Calculated properties

the TS of the ligand exchange In(CH₃)₃(g) + SiCl(CH₃)₃(g) → In(CH₃)₂Cl(g) + Si(CH₃)₄(g) (on the singlet surface) was studied in ωB97X-D3(BJ), where its Si-C distance (forming bond) equals 2.50 Å and its Si-C Mayer bond order (forming bond) equals 0.42.
Within B3LYP-D4/C-PCM, the first transition state in the aqueous cleavage of the Si-C bond of Si(OSiH3)(OH)2-CH3 (a cluster model of a low-k organosilicate) by two HF (3 further explicit waters, etchant at 1 mol/L, its parts already together, associative path; at this point: Si-F forms and 2 H transfers) is found to have a Si-C distance (bond to the leaving group) of 1.859 Å, a magnitude of the imaginary frequency of 173 cm-1, a Si-F distance (forming bond) of 2.122 Å and an angle between the forming bond and the bond to the leaving group of 84 degrees.
the second transition state in the aqueous cleavage of the Si-C bond of Si(OH)3-C6H5 (a cluster model of a low-k film, as made or after a plasma) by HF2⁻ (3 further explicit waters, etchant at 1 mol/L, associative path; at this point: Si-C breaks and H transfer) was studied in B3LYP-D4/C-PCM, where its Si-C distance (bond to the leaving group) equals 2.159 Å and its magnitude of the imaginary frequency equals 740 cm-1.
Within ωB97X-D3(BJ), the transition state of the gas-phase ligand exchange Pt(MeCp)(CH3)3 + SiH(CH3)3 → PtH(MeCp)(CH3)2 + Si(CH3)4 (singlet path) is found to have a Si-C distance (forming bond) of 2.39 Å and a Si-C Mayer bond order (forming bond) of 0.43.